r2SCAN+rVV10 predicts that initially bare a-InGaZnO4 with 12.0 HCl adsorbed per nm² (cell area 1.16 nm²) (remark: a rebuilt layer, which a real surface needn't reach; from a provisional projection; one patch of a glass that a learned potential made) has a mean ICOHP of the intact back bonds to Ga, In, Zn before the modification (surface O bonded to 1 H of the added atoms) of -5.52 eV and a mean ICOHP of the intact back bonds to Ga, In, Zn after the modification (surface O bonded to 1 H of the added atoms) of -4.76 eV.